Calculated properties

Within hybrid DFT (HSE06), the complex formed by a substitutional aluminum impurity at the silicon site and the hydrogen interstitial in alpha-quartz silica (space group P3221) (charge -1, spin 1/2, about C1 symmetry, nucleus: O with 2 Si at 1.60 to 1.61 Å, 2.34 Å from the atom with the most spin) (remark: this charge is never the stable one) is found to have a net p spin on the atom (in its PAW sphere) of 0.017 electrons.

Within hybrid DFT (HSE06), As on Al's site in alpha-Al2O3 (space group R-3c) (charge -3, spin 1/2, about C1 symmetry, nucleus: O with 3 Al at 1.77 to 1.91 Å and 1 As at 2.01 Å, 2.01 Å from the atom with the most spin) (remark: this charge is never the stable one) is found to have a net p spin on the atom (in its PAW sphere) of 0.029 electrons.

The complex formed by a substitutional aluminum impurity at the hafnium site and the hydrogen interstitial in monoclinic hafnium oxide (charge +1, spin 1/2, about C1 symmetry, nucleus: O with 1 Al at 1.99 Å and 3 Hf at 2.21 to 2.61 Å, 2.47 Å from the atom with the most spin) was studied in hybrid DFT (HSE06) (remark: a lower, rearranged state exists), where its net p spin on the atom (in its PAW sphere) equals 0.100 electrons.

Within hybrid DFT (HSE06), the complex formed by a substitutional boron impurity at the silicon site and a substitutional phosphorus impurity at the silicon site in β-silicon nitride (charge +1, spin 1/2, about C1 symmetry, nucleus: N with 3 Si at 1.74 to 1.75 Å, 2.77 Å from the atom with the most spin) is found to have a net p spin on the atom (in its PAW sphere) of 0.075 electrons.

A substitutional copper impurity at the hafnium site in HZO (HfZrO4) (space group Pc) (polar orthorhombic phase, Hf and Zr in alternate (001) planes, charge -1, spin 1, about C1 symmetry, nucleus: O with 1 Cu at 2.09 Å, 1 Hf at 2.13 Å and 2 Zr at 2.13 to 2.25 Å, 2.09 Å from the atom with the most spin) was studied in hybrid DFT (HSE06), where its net p spin on the atom (in its PAW sphere) equals 0.121 electrons.

The complex formed by a vacancy on the magnesium sublattice and a vacancy on the oxygen sublattice in rock-salt magnesium oxide (charge +1, spin 1/2, about C4v symmetry, nucleus: O with 5 Mg at 2.14 to 2.24 Å, with the most spin) was studied in hybrid DFT (HSE06), where its net p spin on the atom (in its PAW sphere) equals 0.634 electrons.